First-principles data

formula & symmetry & system & method & remark & average electron effective mass [m_e] \\
\hline
C$_5$H$_4$Br$_2$OS$_2$ & C2/c & at a pressure of 1 GPa & rVV10 & doubtful: the result may have an error that comes from the set-up or the analysis & 1.40 \\